Li2MgGa [Fm-3m, no. 225] / HSE / calculated Eg: 0.00 eV
ordered Mg0.25Zn0.75ZrRh [I4mm, no. 107] / PET-OMat-S (machine-learned potential) / lowest q = 0 optical phonon frequency ν_opt (minus sign if imaginary): 69.78 1/cm
Ta2CTe2 [R-3m, no. 166] / LDA+SOC / N(E) within ~0.2 eV of EF: 0.241 states/eV per atom
HfNbRuZn [I4/mmm, no. 139] / r2SCAN+SOC / enthalpy of formation: -0.27 eV per atom
Mg4AlSn [P4/mmm, no. 123] / GGA-PBEsol / elastic constant C33: 67.79 GPa / elastic constant C44: 28.70 GPa / ν (Hill average): 0.265 / aggregate compressional wave velocity VP: 5.215 km s⁻¹ / vt (polycrystal): 2.950 km s⁻¹ / Debye temperature derived from elastic moduli: 334.8 K
Al5AsSb4 [Imm2] / GGA-PBEsol / lowest q = 0 optical phonon frequency ν_opt (minus sign if imaginary): 53.67 1/cm
YCu3Al2 [P6/mmm, no. 191] / r²SCAN / enthalpy of formation: -0.39 eV per atom
Nb3CO2 [Amm2, no. 38] / PBEsol+DMFT / calculated Eg: 0.00 eV
ordered Ba0.5Sr0.5GeO3 [Fm-3m, no. 225] / MACE-MPA-0 (machine-learned potential) (remark: without LO-TO splitting) / highest Γ-point phonon frequency: 658 1/cm
SrO2 [Immm], at 7.5 GPa / HSE / a-axis length: 4.143 Å / cell length b: 4.271 Å / lattice constant c: 4.802 Å / volumetric mass density: 4.675 g/cc / average nearest-neighbor distance ⟨dNN⟩: 1.812 Å / distance from strontium to the closest atom in its first coordination shell: 2.501 Å [lab value: SrO2 (tetragonal, I4/mmm) at ambient pressure: density = 4.78 g/cm³ (298 K)]
Ba4SSe3 [P4/mmm] / HSE / calculated min. direct gap: 2.865 eV
chalcopyrite BeSiN2, under biaxial strain of +1.5% in the (100) plane, other dimensions fixed / optB86b-vdW / calculated min. direct gap: 3.667 eV